Calculated properties

Al2SeS (Pmn21) | mBJ | calculated bandgap: 2.71 eV
SrAl2ZrO6 (R32, No. 155) | WC | calculated bandgap: 3.48 eV
Cu2ZrN2 (P-3m1, No. 164) | revPBE | calculated bandgap: 0.00 eV
SrAg2Si2 (I4/mmm, No. 139) | revPBE | calculated bandgap: 0.00 eV
HfSiC2 (R3m, No. 160) | GGA-PBEsol | calculated bandgap: 1.18 eV
InGa2N3 (P3m1, No. 156) | HSE06@PBE | calculated bandgap: 1.37 eV
HfOS (hafnium oxysulfide) (P213, No. 198) | HSE06@PBE | calculated bandgap: 4.10 eV
SnSiO4 (Cmmm, No. 65), on the lattice of TiSiO4 | GW (G0W0@LDA) | calculated bandgap: 5.95 eV